DFT results

Sr2ZrAu3Sb4 (P-4m2)
functional: optPBE-vdW
E_f: -0.6 eV atom⁻¹

CoSiTa (Cmcm, No. 63)
functional: PET-OMat-S (machine-learned potential)
volume: 13 Å3/atom